DFT results

With DFT-r2SCAN, we obtain for tetragonal perovskite SnTiO$_{3}$ a direction-averaged hole mass m$_{h}$ (harmonic mean) of 0.483 m_0.
Calculations on KAsN$_{2}$ (Fd$\bar{3}$m, cubic) with DFT-PBEsol (remark: doubtful) yield a direction-averaged hole mass m$_{h}$ (harmonic mean) of 1.045 m_0.
With DFT-PBEsol, we obtain for PbMg$_{7}$S$_{6}$Se$_{2}$ (P3m1, trigonal) (remark: doubtful) a direction-averaged hole mass m$_{h}$ (harmonic mean) of 3.898 m_0.
Calculations on SnGe$_{2}$O$_{6}$ (P$\bar{3}$1m, trigonal) with DFT (LDA) (remark: doubtful) yield a direction-averaged hole mass m$_{h}$ (harmonic mean) of 1.951 m_0.